{"compound": "tetragonal B5CLa", "space_group": "P4mm", "system": "nitrogen-for-carbon substitution (N_C), 1/4 substitution", "method": "SevenNet-l3i5 (machine-learned potential)", "substitution energy [eV]": 0.2}
{"compound": "hexagonal S2W", "space_group": "P63/mmc", "system": "neutral hydrogen interstitial defect (H_i), supercell of 24 atoms, under sulfur-rich conditions", "method": "LDA", "remark": "doubtful: it includes the strain energy of another functional's geometry", "formation energy [eV]": 1.4}
{"compound": "HfO2", "space_group": "P42/nmc", "system": "(100) surface, 9.0 Å film", "method": "rVV10", "electron affinity [eV]": 2.3, "experiment": "HfO2 (phase not stated): electron affinity 2.5 eV"}
{"compound": "rhombohedral BiGaInSb", "space_group": "R3m", "method": "PBEsol", "remark": "doubtful", "density of states within about 0.4 eV of the Fermi level [states/eV per atom]": 0.122}